Ti incorporated on the Zr sublattice neighboring La incorporated on the Zr sublattice in baddeleyite (zirconia) (charge state -1) was studied in r2SCAN meta-GGA (remark: such values missed their lab check), where its initial-state O 1s core-level binding energy shift relative to the pristine crystal for an atom 3.2 Å from the defect center (higher value of 2 inequivalent site types at that distance) equals -0.42 eV, its ΔEB(O 1s) w.r.t. perfect bulk (initial-state approx., 1 atom, 3.3 Å from defect center) equals -0.79 eV, its ΔEB(O 1s) w.r.t. perfect bulk (initial-state approx., 1 atom, 3.5 Å from defect center) equals -0.11 eV, its initial-state ΔEB(O 1s), defective minus perfect crystal, for a single atom 4.0 Å from the defect centre (lower signed value of 2 site types there) equals -0.36 eV, its initial-state O 1s core-level binding energy shift relative to the pristine crystal for an atom 4.0 Å from the defect center (higher value of 2 inequivalent site types at that distance) equals -0.09 eV and its ΔEB(O 1s) w.r.t. perfect bulk (initial-state approx., 1 atom, 4.3 Å from defect center) equals -0.39 eV.
Within r2SCAN meta-GGA, Ca on Hf's site next to interstitial F in monoclinic HfO2 (space group P21/c) (charge -3) (remark: such values missed their lab check) is found to have an initial-state ΔEB(O 1s), defective minus perfect crystal, for a single atom 3.1 Å from the defect centre (lower signed value of 2 site types there) of -0.96 eV, an initial-state O 1s core-level binding energy shift relative to the pristine crystal for an atom 3.1 Å from the defect center (higher value of 2 inequivalent site types at that distance) of -0.62 eV, an initial-state ΔEB(O 1s), defective minus perfect crystal, for a single atom 3.3 Å from the defect centre (lower signed value of 2 site types there) of -0.90 eV, an initial-state O 1s core-level binding energy shift relative to the pristine crystal for an atom 3.3 Å from the defect center (higher value of 2 inequivalent site types at that distance) of -0.64 eV, an initial-state ΔEB(O 1s), defective minus perfect crystal, for a single atom 3.6 Å from the defect centre (lower signed value of 2 site types there) of -1.01 eV and an initial-state O 1s core-level binding energy shift relative to the pristine crystal for an atom 3.6 Å from the defect center (higher value of 2 inequivalent site types at that distance) of -0.73 eV.
Within r2SCAN meta-GGA, the Li interstitial neighboring C incorporated on the O sublattice in monoclinic gallium oxide (O site (3 × Ga, 1.84–1.94 Å), q = +1) (remark: such values missed their lab check) is found to have an O 1s binding-energy shift from the defect-free crystal in the initial-state approximation (average of 2 atoms 2.2 Å from the defect center) of 0.53 eV, an O 1s binding-energy shift from the defect-free crystal in the initial-state approximation (average of 2 atoms 2.4 Å from the defect center) of 0.26 eV, a ΔEB(O 1s) w.r.t. perfect bulk (initial-state approx., 1 atom, 2.6 Å from defect center) of 2.42 eV, a ΔEB(O 1s) w.r.t. perfect bulk (initial-state approx., 1 atom, 2.9 Å from defect center) of 0.52 eV, a ΔEB(O 1s) w.r.t. perfect bulk (initial-state approx., 1 atom, 3.9 Å from defect center) of 0.39 eV and a ΔEB(O 1s) w.r.t. perfect bulk (initial-state approx., 1 atom, 4.0 Å from defect center) of -0.06 eV.
Si incorporated on the Hf sublattice neighboring Sc incorporated on the Hf sublattice in HfZrO4 (HZO) (space group No. 7) (ferroelectric orthorhombic phase with alternating (001) planes of Hf and Zr, q = -1) was studied in r2SCAN meta-GGA (remark: such values missed their lab check), where its ΔEB(O 1s) w.r.t. perfect bulk (initial-state approx., 1 atom, 3.1 Å from defect center) equals -0.23 eV, its ΔEB(O 1s) w.r.t. perfect bulk (initial-state approx., 1 atom, 3.2 Å from defect center) equals -0.71 eV, its initial-state ΔEB(O 1s), defective minus perfect crystal, for a single atom 3.5 Å from the defect centre (lower signed value of 2 site types there) equals -0.30 eV, its initial-state O 1s core-level binding energy shift relative to the pristine crystal for an atom 3.5 Å from the defect center (higher value of 2 inequivalent site types at that distance) equals 0.37 eV, its initial-state ΔEB(O 1s), defective minus perfect crystal, for a single atom 3.7 Å from the defect centre (lower signed value of 2 site types there) equals -0.78 eV and its initial-state O 1s core-level binding energy shift relative to the pristine crystal for an atom 3.7 Å from the defect center (higher value of 2 inequivalent site types at that distance) equals -0.24 eV.